{"formula": "As₄Ba₃Mg₂", "sg": "C2/m, monoclinic", "case": "(010) face, 4.5 Å thin film", "xc": "HSEsol", "calculated band gap [eV]": 1.04}